Calculated properties

- InAl3O6 [R32], +2% biaxial strain in (0001), no Poisson relaxation: PBEsol strain energy Es 12.51 meV/atom, average in-plane stress (σxx + σyy)/2 (tensile > 0) 10.39 GPa